Ti4AlSiC2 (P-6m2) was studied in DFT-r2SCAN, where its density of states within about 0.2 eV of the Fermi level equals 0.372 states/eV per atom.
Within DFT-PBEsol, CdSb2 (Pa-3) is found to have a lowest optical phonon at the zone centre (negative if imaginary) of 16.42 cm⁻¹.